At the HSE06-D3(BJ)//r2SCAN+rVV10 with a ωB97M-V cluster correction level, the etch step (*O)SiF3 + COF2(g) → *OCOF + SiF4(g) (COF2 breaking the last Si-O back bond; once the site has reacted with 2 HF) on low-cristobalite SiO2(101) carrying 4.9 single silanol (≡Si–OH) sites per nm² (1.63 nm² supercell) (remark: r2SCAN+rVV10 missed its lab check on barriers) shows an activation barrier (from the adsorbed state) of 2.46 eV, a transition-state energy (relative to the separated reactants) of 2.15 eV, a reverse barrier (from the adsorbed products) of 2.62 eV and an overall barrier (largest rise from any state to a later one, desorption included) of 2.46 eV.
According to r2SCAN+rVV10, the reaction P(SiH3)3(g) → P(SiH3)2* + SiH3* (dissociative adsorption) at two bonded surface atoms (bare Si and bare Si) on otherwise H-saturated Si(110) (surface cell area 1.25 nm²) (remark: this method missed its lab check on barriers) has an activation barrier (from the adsorbed state) of 0.10 eV, a transition-state energy (relative to the separated reactants) of -1.07 eV and a reverse barrier of 1.12 eV.